- amorphous In2O3, In atom (neighbours O at 2.09, 2.13, 2.15, 2.28, 2.31 and 2.35 Å; nearest metal In at 3.16 Å; 2.55 Å from the defect) at interstitial H (charge +1; as a hydroxyl; nearest metals In at 2.6 Å, In at 2.6 Å, In at 2.6 Å, In at 2.7 Å and In at 2.8 Å): LAK on r2SCAN geometries (remark: such values missed their lab check, which had only other elements; a learned potential made the glass) C_Q(¹¹⁵In) -183 MHz, EFG asymmetry parameter η 0.80
- HfO₂, tetragonal, S.G. P42/nmc, cation sites 6.25% Y and 6.25% V, 0 GPa, Hf₂₈Y₂V₂O₆₄ quasirandom supercell, single configuration: r2SCAN+rVV10 (remark: the tetragonal cell is distorted, and is tetragonal only on average) Bader charge of Y (average) 2.26 e, Bader charge of Hf (average) 2.74 e, Bader charge of V (average) 2.32 e, Bader charge of O (average) -1.34 e
- gaseous WOF4(AsH3), name: (arsine)tetrafluorooxotungsten: G0W0@ωB97X-D3(BJ)//ωB97X-D3(BJ) (remark: not checked against measurements) E_B of occupied level 1 (numbered from the HOMO, degenerate levels grouped) 11.4 eV, E_B of occupied level 2 (numbered from the HOMO, degenerate levels grouped) 13.5 eV, E_B of occupied level 3 (numbered from the HOMO, degenerate levels grouped) 14.4 eV, E_B of occupied level 4 (numbered from the HOMO, degenerate levels grouped) 14.4 eV, E_B of occupied level 5 (numbered from the HOMO, degenerate levels grouped) 14.5 eV, E_B of occupied level 6 (numbered from the HOMO, degenerate levels grouped) 15.2 eV
- WF₆/GaAs(110)-(OH,H) with one OH on every top Ga and one H on every top As, molecularly adsorbed at 0.74 per nm²: r2SCAN+rVV10 (remark: not checked against measurements; the surface is metastable, as it has a lower form; at best metastable, as a reacted form is lower in r2SCAN+rVV10) binding energy to the surface (negative if bound) -1.19 eV